r2SCAN run on tetragonal Ga4Co3Mn (I4/mmm, #139) finished: computed energy gap = 0.00 eV
HSE06 run on double perovskite In2MnNiO6 finished: computed energy gap = 3.15 eV